DFT results

Na2ZnGeO4 [Pc] was studied in r2SCAN with spin–orbit coupling, where its valence spin splitting equals 4 meV and its conduction spin splitting equals 0.00 meV. Within r2SCAN with spin–orbit coupling, BaHgSnS4 [Ama2] is found to have a valence spin splitting of 0.00 meV and a conduction spin splitting of 0.00 meV. Within r2SCAN with spin–orbit coupling, Be2(BO3)(OH)·H2O [P1] is found to have a valence spin splitting of 0.00 meV and a conduction spin splitting of 0.00 meV. Within r2SCAN with spin–orbit coupling, InSnS2 [P-1] is found to have a valence spin splitting of 0.00 meV, a valence spin splitting coefficient α of 0.00 eV Å, a conduction spin splitting of 0.00 meV and a conduction spin splitting coefficient α of 0.00 eV Å. Within r2SCAN with spin–orbit coupling, BiZnO3 [R3] is found to have a valence spin splitting of 2 meV, a conduction spin splitting of 0.00 meV and a conduction spin splitting coefficient α of 0.07 eV Å. Cs4ThMo4O16 [P2/c] was studied in r2SCAN with spin–orbit coupling, where its valence spin splitting equals 0.00 meV, its valence spin splitting coefficient α equals 0.00 eV Å, its conduction spin splitting equals 0.00 meV and its conduction spin splitting coefficient α equals 0.00 eV Å. rubidium hexafluorohafnate(IV) [P42/mnm] was studied in r2SCAN with spin–orbit coupling, where its valence spin splitting equals 0.00 meV, its valence spin splitting coefficient α equals 0.00 eV Å, its conduction spin splitting equals 0.00 meV and its conduction spin splitting coefficient α equals 0.00 eV Å. Within r2SCAN with spin–orbit coupling, KAlSn2F8 [P-1] is found to have a valence spin splitting of 0.00 meV, a valence spin splitting coefficient α of 0.00 eV Å, a conduction spin splitting of 0.00 meV and a conduction spin splitting coefficient α of 0.00 eV Å.